DFT results

Compound & Space group & System & Theory & Remark & Result \\
\hline
bond-switching model of amorphous SiO2 at normal density & - & one Ar atom, at one cell's bottleneck, in a ring of 7 Si and 7 O atoms, centred 2.22 Å from the nearest atom of the undisturbed glass, closest contact Ar to O 2.62 Å & r²SCAN+rVV10 & this method missed its lab check on average over such films; the glass is a bond-switching model & percolation barrier for permeation through the glass, measured from the free gas 1.31 eV; overall diffusion barrier along the optimal minimum-energy path (MEP) through the glass, referenced to the lowest-energy site 1.58 eV; ΔZPE (permeation barrier) 0.03 eV \\
amorphous InGaZnO4 of low density (5.24 g/cm³) & - & Ga atom (bonded to 4 O at 1.85 to 1.88 Å), defect-free, quenched sample 1 & DFT-r2SCAN & such values missed their lab check; a learned potential made the glass & ⁷¹Ga quadrupole coupling C_Q (eQV_zz/h) 4.8 MHz; asymmetry η_Q of the quadrupole coupling tensor 0.67 \\
Co(0001) (clean surface) & - & C atom (in CH3S; bonded to 3 H and S) of reacted MeSH (split into CH3S (on Co) and H (on Co)), coverage 1.19 per nm² & r²SCAN on r²SCAN+rVV10 geometries & other products may be lower & ground-state Bader charge of C -0.11 e; Bader charge of C with the core hole (hole charge included) -1.09 e; Bader electrons gained by the adsorbate upon core-hole creation (overestimates the charge transfer) 0.69 \\
amorphous Si3N4 with 4.3 NH2 and 4.3 NH per nm² & - & reaction [C5H9O2]* + Mo(CO)6 → [C5H9O2]Mo(CO)5* + CO at a full inhibitor layer of pivalic acid (bound by tBuCOOH + NH2* → C5H9O2* + NH3; 3.4 per nm²), less one molecule per cell,, 1.16 nm² cell & ωB97M-V//r²SCAN+rVV10 & not checked against measurements; its edge-sharing tetrahedra may be unusually reactive; one patch of a glass that a learned potential made; the slab has a lower form & transition-state energy relative to the separated reactants 0.64 eV; activation energy E_a referenced to the adsorbed state 1.30 eV; E(adsorbed products) − E(separated reactants) 0.23 eV; ΔE_r for non-interacting reactants going to non-interacting products 0.25 eV \\
Cl substituting for Sc at the coincidence interface of Al3Sc(111) with Ti-terminated TiN(111) & - & one solute atom per 0.87 nm², matched at 1:4 surface cells, rotated by 0°, TiN strained by -3.4% and -3.4% & RPBE & the same calculation in r2SCAN missed its lab check; an idealized interface, with no sites tried inside the TiN; the conductor would break within itself first & Rice-Wang strengthening energy per solute atom (positive = strengthening, negative = embrittling), solute remaining on the TiN surface -2.15 eV \\
two-atom system of uncharged Be and Au in free space & - & lowest electronic state found, relative to the separate atoms & scalar-relativistic Hartree-Fock & not checked against measurements & potential energy of interaction with the atoms 1.6 Å apart 1.430 eV; potential energy of interaction with the atoms 1.8 Å apart -0.458 eV \\
gaseous MoBr & - & name: molybdenum monobromide & ωB97M-V//ωB97X-D3(BJ) & - & energy change on structural relaxation of the cation after vertical ionization -0.04 eV; energy change on structural relaxation of the anion after vertical electron attachment -0.18 eV \\
Mo3Si & Pm-3n, cubic & B_Si & DFT-PBEsol & not checked against measurements & formation energy relative to the most stable B site in the extreme Mo-rich limit, where a native defect has zero formation energy 0.00 eV; formation energy relative to the most stable B site in the extreme Si-rich limit, where a native defect has zero formation energy 0.83 eV; formation energy relative to the most stable B site, at the midpoint of the chemical potential range 0.00 eV \\